First-principles data

[vdW-DF2] tetragonal TaPt8 (space group I4/mmm, tetragonal), +1.6% strain applied along the [100] axis: near-Fermi-level density of states (DOS, window half-width ≈ 0.2 eV) = 1.012 states/eV per atom, energy relative to the unstrained structure = 1.632 meV per atom, uniaxial stress (tension positive) = 1.821 GPa